Computed values

Calculations on the (100) surface of Sr2ZnSb2 [Cmc21] (4.6 Å film) with HSE06 hybrid DFT yield an EA of 1.58 eV.
With HSE06 hybrid DFT, we obtain for BaCrO₄(100) surface [Pnma] (t_film = 9.0 Å) an EA of 2.59 eV.